{"formula": "bare Mo(110)", "case": "C atom (bonded to H and 2 C, and to 2 Mo of the surface; one of 2 alike) of intact adsorbed Ru(acac)3, coverage 0.65 per nm²", "xc": "r2SCAN ΔSCF on r2SCAN+rVV10 geometries", "remark": "its lab check passed, but had no case like this; partly dissociated, with a bond stretched by over 18%; at best metastable, as a reacted form is lower", "binding energy of the C 1s photoemission line (zero at the Fermi level, calibrated using one measured line) [eV]": 284.35}
{"formula": "gas-phase dissociative electron attachment e⁻ + MgCp(OSiMe3) → MgCp + OSiMe3⁻", "xc": "r2SCAN-D4//ωB97X-D3(BJ)", "remark": "not checked against measurements", "thermochemical threshold at 0 K [eV]": 1.99}
{"formula": "amorphous SiO2 with 4.1 OH per nm²", "case": "band of the symmetric C-H stretch of CH3 bonded to N (one mode per cell) at the reacting site after the step O-H* + (O)2Hf(NEtMe)2* → (O)3Hf(NEtMe)* + HNEtMe (earlier: Hf(NEtMe)4 binds at O-H and loses NEtMe as HNEtMe, then the grafted group loses NEtMe as HNEtMe to another O-H), 1.5 nm² cell", "xc": "rev-vdW-DF2", "remark": "such values missed their lab check in r2SCAN+rVV10; one small patch, and a learned potential made the glass; the product may have lower forms", "harmonic wavenumber [1/cm]": 2892}
{"formula": "the gas-phase reaction Ag(hfac)(PH3) → Ag(hfac) + PH3", "case": "hfac: hexafluoroacetylacetonato", "xc": "a collision-limit estimate on ωB97M(2)//PBE0-D3(BJ)", "remark": "not checked against measurements", "upper bound on log10(k∞/s⁻¹) at 200 °C": 3.6, "upper bound on log10(k∞/s⁻¹) at 300 °C": 6.0, "upper bound on log10(k∞/s⁻¹) at 400 °C": 7.6}
{"formula": "reaction Co(Me-amd)2* → Co(CH3NC(CH3)NCH2)(Me-amd)* + H* on Co/Si-terminated CoSi(100) precovered with 14.1 Si per nm²", "case": "1.56 nm² cell, Me-amd: N,N'-dimethylacetamidinate", "xc": "optB88-vdW//rev-vdW-DF2", "remark": "the same calculation in rev-vdW-DF2 missed its lab check on clean surfaces' barriers; the surface itself rearranges", "barrier height from the adsorbed reactant to the transition state [eV]": 1.39, "transition-state energy referenced to the vapor-phase reactant [eV]": -2.80}
{"formula": "tetragonal ordered AlSb0.5As0.5", "sg": "P-4m2", "case": "Cr_i, an ordered alloy, with the pure elements as reservoirs", "xc": "r2SCAN+rVV10 with HSE06 band edges", "remark": "a lower state may be missing; not checked against measurements", "formation energy (E_F = E_g/2) [eV]": 1.41, "defect charge state q (E_F at midgap) [e]": 1}
{"formula": "tetragonal STO", "sg": "I4/mcm", "case": "Os_Ti, charge +1, spin 3/2, about C1 symmetry, nucleus: O with 1 Os at 1.93 Å, 1 Ti at 2.05 Å and 2 Sr at 2.66 to 2.76 Å, 1.93 Å from the atom with the most spin, mean of 2 alike", "xc": "DFT-HSE06", "remark": "some of the distortion may be the host's own", "smallest-magnitude principal value of the ¹⁷O hyperfine tensor [MHz]": 5.85, "principal component of A(¹⁷O) with the second-largest magnitude [MHz]": -7.25, "largest-magnitude principal value of the ¹⁷O hyperfine tensor [MHz]": -7.59, "A_iso^core(¹⁷O) [MHz]": 6.34}
{"formula": "surface reaction Ta(CH3)3Cl2_ad → Ta(CH2)(CH3)2Cl2_ad + H_ad on Si-terminated TaSi2(10-12) in the presence of 6.5 coadsorbed I per nm²", "case": "1.53 nm² cell", "xc": "harmonic transition-state theory on optB88-vdW//rev-vdW-DF2", "remark": "the same calculation in rev-vdW-DF2 missed its lab check on clean surfaces' barriers; the surface itself rearranges; an adsorbed state may be short-lived; the layer rearranges into a higher form than its reference, and a lower one may exist; the search may have missed a lower arrangement of the layer; may be too fast, as any rise to the separated fragments isn't counted", "200 °C forward rate constant, log10(k/s⁻¹)": -14.2, "300 °C forward rate constant, log10(k/s⁻¹)": -9.9, "400 °C forward rate constant, log10(k/s⁻¹)": -6.9}
{"formula": "(dimethylamino)trimethylsilane adsorbed on clean Ru(10-10)", "case": "coverage 1.09 per nm², intact", "xc": "r2SCAN+rVV10", "remark": "at best metastable, as a reacted form is lower in r2SCAN+rVV10", "q_ads (Bader, net) [e]": 0.03, "Φ(with adsorbate) − Φ(without adsorbate) [eV]": -1.55}
{"formula": "Al2O3/GaN(0001) stack", "case": "N atom (bonded to 3 Ga at 1.92 Å; 2.2 Å from the defect's centre; 3.9 Å into the GaN from the interface at the Ga face (0001) of GaN) at a Ga vacancy (charge 0; spin moment 3 μB; 6.1 Å into the GaN from the interface at the Ga face (0001) of GaN) in a stack", "xc": "r2SCAN ΔSCF on HSE06 geometries", "remark": "atoms' shifts narrowly missed their lab check; one small model of the interface; the glass has partly ordered; the mean of any spin-split line", "N 1s BE shift vs. the same atom without the defect [eV]": -1.20}
{"formula": "isolated slab with 6 metal-atom layers built from bulk P42/nmc Hf0.5Zr0.5O2 in the (110) orientation", "case": "indexed on a 3.6 × 3.6 × 5.2 Å cell, Hf and Zr in alternate planes, with 1 HF taken up on each face per 26 Å² cell", "xc": "one-shot HSE06 on r2SCAN+rVV10 orbitals and geometries", "remark": "not checked against measurements; the bare film is only metastable; it may have no barrier to the lower form; only metastable", "integral adsorption energy per HF, starting from the uncovered film (negative for exothermic uptake) [eV]": -2.192}
{"formula": "bare (001) surface of monoclinic WO3", "case": "reaction H2 → H* + H* (dissociative adsorption), 1.08 nm² cell", "xc": "HSE06-D3(BJ)//r2SCAN+rVV10", "remark": "r2SCAN+rVV10 missed its lab check on barriers", "E_a from the adsorbed state [eV]": 1.18, "transition state energy with respect to the isolated reactants [eV]": 1.00, "energy barrier of the reverse step [eV]": -0.04, "energetic span δE, max(E_j − E_i) with state j after state i [eV]": 1.22}
{"formula": "aqueous oxidation of the Si-Si bond of SiH3-SiH3 (a cluster model of silicon) by H2O2 with HCl", "case": "3 further explicit waters, etchant at 1 mol/L, its parts already together, multistep oxidation", "xc": "ωB97M-V/C-PCM//B3LYP-D4", "remark": "this method missed its lab check; the vibrations don't confirm a saddle", "overall free-energy barrier ΔG‡ (25 °C, largest climb from the reactants or any earlier minimum) [kJ mol⁻¹]": 145.5, "decadic logarithm of the Eyring–Polanyi rate per bond in s⁻¹ at 25 °C with the pre-formed etchant complex at 1 mol dm⁻³": -12.7}
{"formula": "Ga on Hf's site near the interface of amorphous HfO2 on amorphous InGaZn4O7", "case": "1.2 Å into the amorphous HfO2 from interface 2, at a site bonded to 6 O", "xc": "DFT-HSE06", "remark": "one site in one model; a metastable level; not converged with the cell's size; this method missed its lab check; includes rebonding", "ε_vert(0→-1) − E_VBM(a-InGaZn4O7) [eV]": 2.61, "Franck-Condon relaxation energy in charge state -1 after the vertical transition from 0 [eV]": 1.60, "mass-weighted atomic displacement on charge capture or emission, ΔQ (0/-1) [amu^½ Å]": 10.5}
{"formula": "a-InGaZnO (In:Ga:Zn = 2:1:3)", "case": "O atom (bonded to 1 In, 1 Ga and 1 Zn; 2.69 Å from the defect) at interstitial H (charge +1; as a hydroxyl; nearest metals Zn at 2.3 Å, Zn at 2.5 Å, Zn at 2.5 Å, Zn at 2.6 Å and Ga at 2.8 Å)", "xc": "LAK on r2SCAN geometries", "remark": "such values missed their lab check; a learned potential made the glass", "¹⁷O quadrupole coupling C_Q (eQV_zz/h) [MHz]": 3.62}
{"formula": "Ir/Nb(110), single adatom at a close-packed step", "xc": "r2SCAN+rVV10", "remark": "this method missed its lab check on barriers; the adatom is metastable, as it's lower once it enters or rearranges the surface; the program warned about an electronic state; the slab's magnetism may be an artefact", "upper-terrace diffusion barrier (hopping) [eV]": 0.570, "descent saddle-point energy for the hop mechanism, relative to the upper-edge adsorption site [eV]": 1.575, "E_ES (hopping), descent saddle relative to terrace saddle [eV]": 1.100, "E_a for step descent by exchange (initial state at the upper step edge) [eV]": 0.352, "saddle-point energy for step descent by exchange relative to the terrace-diffusion saddle point [eV]": -0.124}
{"formula": "H-covered Rh(100) at a coverage of 27.9 H atoms/nm², starting from the clean surface", "case": "reaction H(g) → H(surface), 1.15 nm² cell", "xc": "r2SCAN+rVV10", "remark": "this method missed its lab check; its electronic state is in doubt; r2SCAN+rVV10's magnetism here may be an artefact", "mean ΔE_rxn from zero up to this coverage [eV]": -2.81}
{"formula": "bixbyite In2O3", "sg": "Ia-3", "case": "Re on In's site, on the In site with 6 O neighbours at a mean 2.18 Å, net spin 2 μB at charge +2 and 3 μB at charge +1, in a metastable form at charge +2", "xc": "DFT-HSE06", "remark": "the host also self-traps holes; such energies were too low in their lab check", "E_em^vert (h⁺ capture, initial q = +1) [eV]": 0.90}
{"formula": "bare, unpassivated (110) GaAs", "case": "N atom (bonded to 2 C and Zr; one of 2 alike) of intact adsorbed ZrCp(NMe2)3, coverage 0.74 per nm²", "xc": "HSE06 ΔSCF on r2SCAN+rVV10 geometries", "remark": "not checked against measurements", "N 1s core-level binding-energy shift relative to N bonded to 2 C and Zr in gaseous ZrCp(NMe2)3, averaged over 3 such atoms [eV]": 0.00}
{"formula": "amorphous Ta48Si12C40 (a-Ta48Si12C40)", "case": "melt-quenched, atoms at rest", "xc": "LDA + Kubo-Greenwood on PBEsol geometries", "remark": "the same calculation in r2SCAN missed its lab check on glasses; some light atoms bonded to each other; a learned potential made the glass", "resistivity at 0 K [μΩ·cm]": 204}
{"formula": "silicon (Si)", "case": "Au_Si–Sn_Si pair, charge 0, spin 1/2, about Cs symmetry", "xc": "r2SCAN on HSE06 geometries", "total spin-up minus spin-down population of the Au atoms [electrons]": 0.16, "total spin-up minus spin-down population of the Si atoms [electrons]": 0.83, "total spin-up minus spin-down population of the Sn atoms [electrons]": 0.01}
{"formula": "interstitial H in amorphous In-Ti-O with an In/Ti atomic ratio of 5/1", "case": "charge +1, as a hydroxyl whose O is bonded to In at 2.15 Å, In at 2.21 Å, In at 2.26 Å, with the next O 1.7 Å from H", "xc": "DFT-r2SCAN", "remark": "a learned potential made the glass; this method's wavenumbers just missed their lab check", "ν_O-H (harmonic) [1/cm]": 3095, "d_O-H [angstrom]": 0.995, "Bader charge of the hydrogen atom [e]": 0.60}
{"formula": "Co(PF3)4 + H2O abstraction channel of the gas-phase CoH(PF3)4 + OH reaction", "xc": "ωB97X-D3(BJ)", "first reactant's reacting Co–H bond length [angstrom]": 1.48, "BO_Mayer(Co–H) of the reacting bond in reactant 1": 0.64, "Hirshfeld partial charge on the Co atom of the first reactant [e]": -0.29}
{"formula": "baddeleyite-type hafnia", "case": "Ni_i, net spin 1 μB at charge +1 and 0 μB at charge 0", "xc": "DFT-HSE06", "mass-weighted structural difference ΔQ = (Σ m_i ΔR_i²)^½ between charge states +1 and 0 [amu^½ Å]": 10.22, "largest atom displacement on changing charge state, +1/0 [angstrom]": 1.20}